Simulation summary

Compound; Space group; System; Theory; Remark; Result
gaseous TiCl4(PMe3)⁺; -; doublet, cation of: tetrachloro(trimethylphosphine)titanium; ωB97X-D3(BJ); -; "minimum center–ligand bond length r(Ti–Cl) 2.123 Å; longest Ti(center)–Cl(ligand) distance 2.172 Å; R_Ti–P 3.299 Å; smallest Cl–Ti–Cl bond angle 109 deg; largest Cl–Ti–Cl bond angle 110 deg; smallest angle between Ti–Cl and Ti–P bonds at the same Ti atom 70 deg"
organosilicate glass (SiCOH) with one methyl group to three Si (modelled as Si30C10O55H30); -; reaction Si-O + H2O → Si-OH + H-O of one molecule with one Si-O bond, at one 1.6 Å bond picked as typical, with the attacked Si bonded to 4 O, and the leaving O to 2 Si at an angle of 164° to the bond, in the product; r²SCAN+rVV10; the glass is a bond-switching model; "distance between the attacked Si and the leaving O 3.42 Å; Si–O distance (attacked atom to the molecule's O) 1.62 Å; distance between the attacking molecule's oxygen and the transferring hydrogen 1.75 Å; separation between the departing oxygen and the hydrogen being transferred 0.97 Å"
step in which adsorbed Al(CH3)3Cl and adsorbed ScCl2 react to give adsorbed Al(CH3)2Cl and adsorbed Sc(CH3)Cl2 on Al/Sc-terminated Al3Sc(111); -; -; rev-vdW-DF2; "this method missed its lab check; an adsorbate has partly split; the saddle is only one stage's, and another may be higher; DFT didn't follow the whole path"; Ea relative to separately adsorbed reactants 0.18 eV
rutile-type TiO2–HfO2 superlattice with (101) interfaces; -; 1 and 1 cation planes in turn, stress-free, space group Pc, the ideal rutile cell's axes; DFT-PBEsol; "the same calculation in r2SCAN+rVV10 missed its lab check; the cell is polar, so this may be a frozen ferroelectric's response; undoped rutile TiO2 comes out much too soft"; "frequency of the soft mode polarized along a 207 cm⁻¹; soft-mode wavenumber along b 201 cm⁻¹; wavenumber of the soft transverse optical phonon polarised along c 207 cm⁻¹; relative weight of the soft mode in the phonon part of the permittivity (E ∥ a) 0.59; soft-mode dielectric strength normalised to the sum over all polar phonons (E ∥ b) 0.58; relative weight of the soft mode in the phonon part of the permittivity (E ∥ c) 0.18"
post-reaction complex for the gas-phase ligand metathesis InF3 + AlH3 → InHF2 + AlH2F; -; singlet; ωB97X-D3(BJ); -; "entropy with respect to the infinitely separated reactants (298 K, 1 bar) -136.0 J/(mol K); bond length d_In–Al of the additional bond between the two reacting species 2.88 Å; order of the additional indium-aluminum bond between the two reacting species from Mayer analysis 0.18; bond length d_In–H of the additional bond between the two reacting species 1.84 Å; order of the additional indium-hydrogen bond between the two reacting species from Mayer analysis 0.51; bond length d_F–Al of the additional bond between the two reacting species 1.75 Å"
clean (0001) facet of Co; -; "reaction Ru(EtCp)2 → Ru(EtCp)* + EtCp* (Ru(EtCp)2 = bis(ethylcyclopentadienyl)ruthenium) at a full inhibitor layer of aniline (bound by aniline → C6H6N* + ½ H2; 2.0 per nm²), less one molecule per cell,, 1.47 nm² cell, gas at 10 Pa"; transition-state theory on optB88-vdW//r²SCAN+rVV10; "not checked against measurements; from a constrained structure, not a true saddle; the product can fall back, so it assumes a further step that takes 1 s; the top may be a constrained point on the way into the layer; with estimated vibrations"; "log10 of the site-normalised net rate (s⁻¹) at 150 °C, parallel reactions not considered 4.1; log10 of the site-normalised net rate (s⁻¹) at 250 °C, parallel reactions not considered 2.9; log10 of the site-normalised net rate (s⁻¹) at 350 °C, parallel reactions not considered 0.4"
Cl-transfer step from adsorbed AlCl2 to the Ni(111) surface, AlCl2* → AlCl* + Cl*; -; -; r²SCAN+rVV10//rev-vdW-DF2; the same calculation in rev-vdW-DF2 missed its lab check; Ea from the adsorbed reactant 0.09 eV
isolated system of one neutral magnesium atom and one neutral tin atom; -; lowest electronic state found, classical scattering by the repulsive part of the potential, by centre-of-mass energy; scalar-relativistic PBE0; not checked against measurements; "σMT(E = 100 eV) 3.77 Å²; σMT(E = 300 eV) 2.27 Å²; σMT(E = 1000 eV) 1.12 Å²; σMT(E = 3000 eV) 0.530 Å²"
H-terminated Si(001)-(2×1) under +1.5% in-plane strain; -; "reaction GeH4(g) + H* → GeH3* + H2(g) (exchange with a surface group; the molecule's Ge atom gives one of its own H atoms to the leaving group, and takes the surface's) at a surface Si atom, 2.44 nm² cell"; transition-state theory on ωB97M-V//r²SCAN+rVV10 with a CCSD(T) cluster correction; "not checked against measurements; a lower path may exist"; "log₁₀ of the rate of crossing the barrier from the gas, per free site, in s⁻¹, at p = 1 Torr and T = 400 °C -10.3; log₁₀ of the rate of crossing the barrier from the gas, per free site, in s⁻¹, at p = 1 Torr and T = 600 °C -6.7; log₁₀ of the rate of crossing the barrier from the gas, per free site, in s⁻¹, at p = 1 Torr and T = 800 °C -4.4; log₁₀ of the rate of crossing the barrier from the gas, per free site, in s⁻¹, at p = 1 Torr and T = 1000 °C -2.8; log10(k/s⁻¹) from the adsorbed state at 400 °C -3.0; log10(k/s⁻¹) from the adsorbed state at 600 °C 0.9"
intermediate in the aqueous cleavage of the Hf-O bond of Hf(OH)3-OZr(OH)3 (a cluster model of doped or mixed HfO2) by HF; -; "3 further explicit waters, etchant at 1 mol/L, a path on which the metal first binds the new group; at this point: with the bond whole and a new group other than water on the metal"; B3LYP-D4/C-PCM; -; "Hf–O distance to the leaving group 2.189 Å; new Hf–F bond length 2.026 Å; angle between the newly formed bond and the leaving-group bond 85 deg"
gas-phase dissociative electron attachment e⁻ + Zr(CF3)(OMe)3 → Zr(CF3)(OMe)2 + OCH3⁻; -; -; ωB97M-V//ωB97X-D3(BJ); not checked against measurements; 0 K thermochemical threshold energy 3.41 eV
low quartz (SiO2); -; carbon interstitial defect, charge -1, C1 symmetry; RPBE at r²SCAN's lattice; -; C–O bond length at the defect 1.347 Å
hydrogenated amorphous silicon carbonitride (a-SiCN:H, 39 at.% H, Si36N22C28H54 cell); -; reaction Si-C + CH3OH → Si-OCH3 + H-C of one molecule with one Si-C bond, at one 1.92 Å bond picked for a low transition state, with the attacked Si bonded to 2 N and 2 C, and the leaving C to 1 H and 3 Si at angles of 93°, 102° and 146° to the bond; r²SCAN+rVV10; "barely checked against measurements; the glass is a bond-switching model; probably about 0.2 eV too low, to judge by coupled cluster on molecules"; "saddle-point energy (isolated molecule + pristine glass taken as zero) 0.34 eV; reaction barrier measured from the molecule's most stable state beside the bond 0.93 eV"
H-transfer step from adsorbed CH3OH to the Mo(321) surface, CH3OH* → CH3O* + H*; -; -; optB88-vdW//rev-vdW-DF2; the same calculation in rev-vdW-DF2 missed its lab check; "Ea from the adsorbed reactant 0.32 eV; apparent activation barrier, referenced to the gas-phase reactant -0.73 eV"
ordered Hf0.5Zr0.5O2; Pc, #7; silicon dopant on a hafnium site, polar orthorhombic phase, Hf and Zr in alternate (001) planes, charge 0, C1 symmetry, local vibrational mode: the 3rd highest of 3, mostly of atoms other than the defect's Si; DFT-r2SCAN; the structure may be metastable in r2SCAN; "fraction of the mode's kinetic energy on one O atom 1.64 Å from the defect Si atom 0.40; fraction of the mode's kinetic energy on one O atom 1.62 Å from the defect Si atom 0.29; fraction of the mode's kinetic energy on one O atom 1.63 Å from the defect Si atom 0.17; fraction of the mode's kinetic energy on one O atom 1.71 Å from the defect Si atom 0.07; KE(defect Si)/KE(mode) 0.02"
corundum (Al2O3); -; magnesium dopant on an aluminum site, charge +1, spin 1, about C1 symmetry, nucleus: Al with 6 O at 1.82 to 1.98 Å, 1.87 Å from the atom with the most spin; DD-PBE0 on HSE06 geometries; the isotropic part lacks core polarization; "a_iso(²⁷Al) -11.9 MHz; axial part b of the aluminum-27 hyperfine interaction (A∥ = A_iso + 2b) 0.54 MHz"
amorphous In-Ga-Zn oxide (In:Ga:Zn = 10:1:1); -; "In atom (bonded to 6 O; 2.24 Å from the defect) at an O vacancy (charge +2; the missing O was bonded to 3 In and 1 Zn; nearest metals Zn at 2.1 Å, In at 2.2 Å, In at 2.3 Å, In at 2.3 Å and Ga at 3.4 Å)"; HSE06 on r²SCAN geometries; "such values missed their lab check, which had only other elements; a learned potential made the glass"; ¹¹⁵In quadrupole coupling C_Q (eQV_zz/h) 238 MHz
SiH3Cl adsorbed on Si-terminated TiSi2(111) (Strukturbericht C54); -; -; rev-vdW-DF2; "this method missed its lab check; a pose with a barely broken bond is lower; some starts fell apart, so it may be short-lived"; "adsorption energy E_ads (negative = bound) -0.28 eV; formation energy w.r.t. SiH4(g) + HCl(g) + H2(g) -1.04 eV"
cyclo[C(CH2)CHCHCHCH] adsorbed on Sc/Si-terminated ScSi(010) (axes c < a < b); -; -; detailed balance with unit sticking on RPBE//rev-vdW-DF2; the same calculation in rev-vdW-DF2 missed its lab check on binding energies; "log10 of the thermal desorption rate constant k_des in s⁻¹ at 200 °C -3.8; log10 of the thermal desorption rate constant k_des in s⁻¹ at 300 °C -0.1; log10 of the thermal desorption rate constant k_des in s⁻¹ at 400 °C 2.5"
hafnon (HfSiO4); -; phosphorus dopant on a hafnium site; DD-RSH-CAM; this method missed its lab check; "transition level ε(+/-) measured from the VBM 3.85 eV; transition level ε(+/-) measured down from the CBM 5.02 eV; transition level ε(-/2-) measured from the VBM 7.44 eV; transition level ε(-/2-) measured down from the CBM 1.42 eV; transition level ε(2-/3-) measured from the VBM 7.71 eV; transition level ε(2-/3-) measured down from the CBM 1.15 eV"
amorphous indium zinc oxide with an atomic In:Zn ratio of 2:1; -; O atom (bonded to 2 In and 2 Zn at 2.00 to 2.19 Å), defect-free, quenched sample 1; LAK on r²SCAN geometries; "such values missed their lab check; a learned potential made the glass"; oxygen-17 quadrupolar coupling C_Q -2.57 MHz
gas-phase dissociative electron attachment e⁻ + BH2Et → BHEt⁻ + H; -; -; B2GP-PLYP-D3(BJ)//ωB97X-D3(BJ); "not checked against measurements; a ground state's spin is unsure"; 0 K thermochemical threshold energy 4.32 eV
amorphous InGaZnO4 of low density (5.53 g/cm³); -; "O atom (bonded to 1 In and 3 Zn; 2.60 Å from the defect) at interstitial H (charge +1; as a hydroxyl; nearest metals Zn at 2.3 Å, Ga at 2.4 Å, Zn at 2.8 Å, Zn at 2.9 Å and Zn at 3.1 Å)"; LAK on r²SCAN geometries; "such values missed their lab check; a learned potential made the glass"; oxygen-17 quadrupolar coupling C_Q -3.25 MHz
gas-phase dissociative electron attachment e⁻ + BMe(OEt) → B(OEt) + CH3⁻; -; -; r²SCAN-D4//ωB97X-D3(BJ); not checked against measurements; 0 K thermochemical threshold energy 2.68 eV